{"compound": "tetragonal ZnAuNi", "space_group": "P4mm, no. 99", "method": "r²SCAN+rVV10", "bulk modulus B [GPa]": 169}